DFT results

[HSE06 on r2SCAN geometries] low-density amorphous InGaZnO4 (4.75 g/cm³), In atom (bonded to 4 O; 3.58 Å from the defect) at interstitial H (charge -1; as H on metal; nearest metals Zn at 1.7 Å, In at 1.9 Å, In at 3.4 Å, Zn at 3.5 Å and Ga at 3.5 Å) (remark: such values missed their lab check, which had only other elements; a learned potential made the glass; usually not the lowest form at this charge; includes a lasting rearrangement of the glass): quadrupole coupling C_Q of ¹¹⁵In = -322 MHz